First-principles data

BiCoTlCl6 (P312) / r2SCAN meta-GGA / largest spin moment on one atom: 2.649 μB
Zn4RhIrSi2 (P-6m2) / PET-MAD-S 1.6 (machine-learned potential) / energy of formation: -0.41 eV/atom
Zn4Mg2S3Se3 (Pm) / HSE06 hybrid DFT / theoretical widest gap near the Fermi level: 2.946 eV / theoretical gap between filled and empty levels: 2.946 eV
PtGeS (100) surface (Pca2_1), film thickness 5.9 Å / N12-SX / theoretical band gap: 1.79 eV
CaLi2I4 (110) surface (C2/m), film thickness 4.3 Å / SevenNet-0 (machine-learned potential) / surface energy: 0.14 J/m2
InGaSeTe (P3m1), neutral Ga-on-In antisite (site 3 of 3), 36-atom cell, from the pure elements / HSE06+D3(BJ) (remark: doubtful: it includes the strain energy of another functional's geometry) / defect formation energy: -0.01 eV
kyanite (Al2SiO5) / SevenNet-0 (machine-learned potential) / energy of formation: -2.96 eV/atom; vs expt.: formation enthalpy = -3.354 eV/atom (kyanite, 298 K)
Ag7Au4 (P-6m2), platinum substituting for gold (11-fold site), substitution level 1/16 / optB86b-vdW (remark: doubtful: it includes the strain energy of another functional's geometry) / substitution energy: 0.11 eV